Within r2SCAN on HSE06 geometries, the point defect Hg<sub>Ge</sub> in germanium (at the measured lattice, charge 0, spin 1, about C3v symmetry, nucleus: Ge with 4 Ge at 2.44 to 2.45 Å, 6.24 Å from the atom with the most spin, mean of 3 alike) (remark: the ground state is unsure; probably depends on the cell's size; sensitive to the k-mesh) is found to have a net spin within the atom's Voronoi cell of 0.021 electrons.
Within LAK on r2SCAN geometries, an H atom (neighbours Ga at 1.70 Å (which has 4 O), In at 2.00 Å (5 O); nearest O at 2.35 and 2.40 Å) at an O vacancy with one H 2.7 Å away (charge -1; as H on metal; the missing O was bonded to 1 In and 2 Ga; the metals nearest to the vacant site are Ga at 0.8 Å, In at 2.3 Å, Ga at 2.8 Å, Ga at 3.2 Å and Ga at 3.5 Å) in a-InGaO (In:Ga = 1:2) (remark: such values missed their lab check, which had only other elements; a learned potential made the glass; metals trap two of the electrons, and in HSE06 such forms are almost never as stable as charge +1) is found to have a quadrupolar coupling C_Q(²H) of 0.042 MHz and a η<sub>Q</sub> of 0.52.